r2SCAN, of the electrons alone, at long wavelengths predicts that θ-alumina in C2/m, no. 12 has a refractive index of 1.724 and a birefringence of 0.010. In experiments on Al2O3 (phase not stated), the refractive index is 1.8 (at 589 nm) and the size of the birefringence is 0.008.
r2SCAN, of the electrons alone, at long wavelengths predicts that Li<sub>5</sub>Nb<sub>5</sub>W<sub>3</sub>O<sub>24</sub> in R3, no. 146 has a refractive index of 2.250 and a birefringence of 0.049.
r2SCAN, of the electrons alone, at long wavelengths gives KTaW2O9 in Cm a refractive index of 2.266 and a birefringence of 0.181.
r2SCAN, of the electrons alone, at long wavelengths gives beta-barium hexafluorozirconate a refractive index of 1.565 and a birefringence of 0.020.
r2SCAN, of the electrons alone, at long wavelengths predicts that Cs2GaF5 in P4/mmm has a refractive index of 1.429 and a birefringence of 0.034.
r2SCAN, of the electrons alone, at long wavelengths gives cubic pyrochlore scandium pyrogermanate a refractive index of 2.097 and a birefringence of 0.000. In the lab, Sc2Ge2O7 (C2/m) shows a refractive index of 1.847.
r2SCAN, of the electrons alone, at long wavelengths gives Ac<sub>2</sub>MgTiO<sub>6</sub> in P2<sub>1</sub>/m, no. 11 a refractive index of 2.182 and a birefringence of 0.038.
r2SCAN, of the electrons alone, at long wavelengths predicts that SrNiO<sub>2</sub> in Cmcm, no. 63 has a refractive index of 2.230 and a birefringence of 0.556.